H/Si(111) at a coverage of one H on every top-layer Si atom, etch step (*Si)3SiCl + H2O(g) → (*Si)2SiCl(OH) + *SiH (H2O breaking the Si-Si back bond), lateral cell size: 1.15 nm² by r2SCAN+rVV10 → new Si-O bond length in the product 1.67 Å, new Si-H bond length in the product 1.51 Å
single-silanol-terminated (101) surface of α-cristobalite SiO$_2$ with a hydroxyl density of 4.9 nm⁻², etch step (*O)2(*S)SiF + H2O(g) → (*O)2SiF(OH) + *SH (H2O breaking the Si-S back bond; S in place of one of the site's O neighbours), lateral cell size: 1.63 nm² by r2SCAN+rVV10 → new Si-O bond length in the product 1.64 Å, new S-H bond length in the product 1.34 Å